DFT results

When an O atom (bonded to 1 In and 3 Ga; 3.82 Å from the defect) at an O vacancy (charge +2; the missing O was bonded to 1 In and 2 Ga; nearest metals Ga at 2.2 Å, In at 2.2 Å, Ga at 2.8 Å, Zn at 3.0 Å and In at 3.1 Å) in amorphous In-Ga-Zn-O (In:Ga:Zn = 2:3:1) is calculated with r2SCAN meta-GGA (remark: such values missed their lab check; a learned potential made the glass), the ¹⁷O C_Q is -2.44 MHz and the quadrupole asymmetry parameter η is 0.61.
When an O atom (bonded to 3 In and 1 Zn; 2.56 Å from the defect) at an O vacancy (charge +2; the missing O was bonded to 2 In and 1 Zn; nearest metals Zn at 2.1 Å, In at 2.5 Å, In at 2.5 Å, Zn at 2.6 Å and In at 3.4 Å) in amorphous In-Zn oxide (In:Zn = 5:1) is calculated with HSE06 on r2SCAN geometries (remark: such values missed their lab check; a learned potential made the glass; the sign means little, as η is near 1), the ¹⁷O C_Q is 1.23 MHz.
When an O atom (bonded to 1 Ga and 2 Zn; 2.92 Å from the defect) at an O vacancy holding one H (charge +1; as H on metal; the missing O was bonded to 1 Ga and 2 Zn; nearest metals Ga at 1.9 Å, Zn at 1.9 Å, Zn at 2.5 Å, Ga at 3.3 Å and Zn at 3.4 Å) in amorphous In-Ga-Zn-O (In:Ga:Zn = 1:1:2) is calculated with HSE06 on r2SCAN geometries (remark: such values missed their lab check; a learned potential made the glass), the ¹⁷O C_Q is 4.21 MHz.
When an O atom (bonded to 2 Ga and 1 Zn; 3.20 Å from the defect) at interstitial H (charge +1; as a hydroxyl; nearest metals Zn at 2.4 Å, Ga at 2.5 Å, Ga at 2.8 Å, Ga at 2.8 Å and Ga at 2.9 Å) in amorphous Ga-Zn oxide (Ga:Zn = 2:1) is calculated with HSE06 on r2SCAN geometries (remark: such values missed their lab check; a learned potential made the glass; includes a lasting rearrangement of the glass), the ¹⁷O C_Q is 5.70 MHz.